Calculated properties

Q: What does r²SCAN give for ordered YHf0.5Zr0.5Rh6 (I4/mmm)?
A: The density is 11.14 g/cm3, the average distance from each atom to its closest neighbor is 2.749 angstrom, the lattice parameter a is 7.970 angstrom, the lattice parameter c is 7.896 angstrom and the ⟨dNN⟩ (Y site, 12-fold coordination) is 2.846 angstrom.

Task: estimate the MACE-MPA-0 (machine-learned potential) result for Ni3Zn2Sn (P-3m1).
Answer: atomic volume 13.3 Å³ per atom